Simulation summary

Task: estimate the DFT (LDA) result for orthorhombic BeMgC4 (space group Cmmm, orthorhombic) (remark: doubtful: the cell and its end members may not have kept one structure).
Answer: energy of mixing ΔE_mix (reference states: MgC2 and BeC2, both in space group P42/mnm) 7.895 meV/atom